Calculated properties

Q: What does BLYP give for CuNi4Rh3 (space group P4/mmm, No. 123)?
A: The N(E) within ~0.2 eV of E_F is 1.683 states/eV per atom, the spin polarization ratio near the Fermi energy is -12.77 % and the highest spin moment of any atom is 0.359 μ_B.